Simulation summary

crystal	space group	system	theory	remark	result
Hf2TiSe6	-	neutral Hf-on-Ti antisite in a sheet, 36-atom cell	r²SCAN+D3(BJ)-ATM	-	conduction band minimum below the vacuum level 5.21 eV
La2SnI2	P-3m1	sheet, 1 layer	LDA	-	ionization potential 4.75 eV
xilingolite (Bi2Pb3S6)	-	tin replacing bismuth (site 2 of 2), 12.5% Sn	r2SCAN	-	unit cell dimension a 13.55 Å; unit-cell edge length b 4.088 Å; lattice parameter c 21.14 Å; ⟨d⟩ from the doped site to its 6 NNs 2.777 Å; atomic volume change ΔΩ/Ω0 -0.644 %
Pd2TeSe3	Pc	neutral Se-on-Pd antisite (next to 4 Se and 2 Te), 24-atom cell	PBEsol	-	mean outward NN displacement Δr around the defect 0.144 Å; largest host-atom relaxation distance 0.470 Å
Sb2SeTe2	P-1	sheet, 1 layer	rVV10	-	cleaving energy 0.43 J/m²
ordered In0.75Ga0.25Sb	C2, monoclinic	neutral interstitial antimony, 24-atom cell, from the pure elements	r2SCAN	doubtful: a label or description may not fit the structure that was computed	formation energy 1.04 eV
As5Cu6Sr2(101)	I4/mmm, tetragonal	12.4 Å film	rev-vdW-DF2	doubtful: the cells may differ in a second way, such as a distortion that only some of them made, so their differences needn't come from the stated change	work function Φ 4.37 eV
ordered Hf0.75Ti0.25Bi	Pmmn, orthorhombic	-	r²SCAN+D3(BJ)	-	unit cell dimension a 5.232 Å; unit-cell edge length b 10.42 Å; lattice parameter c 7.640 Å